Computed values

crystal & case & functional & remark & ΔE$_{mix}$ vs. isostructural 2D AlTe and 2D AlSe [meV per atom] \\
\hline
Al$_6$Te$_5$Se & sheet & WC & doubtful: it includes the strain energy of another functional's geometry & 3.585 \\